Calculated properties

* YNiZn₃ in P2₁/m, #11, (010) surface, film thickness 8.0 Å: r2SCAN+rVV10 DOS near E_F (about ±0.2 eV) 0.543 states/eV per atom
* D022 WNi₃: optB86b-vdW DOS near E_F (about ±0.2 eV) 0.692 states/eV per atom, average v_F 3.109 10⁵ m/s
* TaNbMo2 in Cmm2, (010) surface, 11.4 Å film: HSE12s+SOC DOS near E_F (about ±0.2 eV) 0.721 states/eV per atom
* FeCo₃Pt in P2₁/m, #11: DFT (r2SCAN) DOS near E_F (about ±0.2 eV) 0.740 states/eV per atom, spin polarization near the Fermi level -58.30 %, highest spin moment of any atom 3.050 μB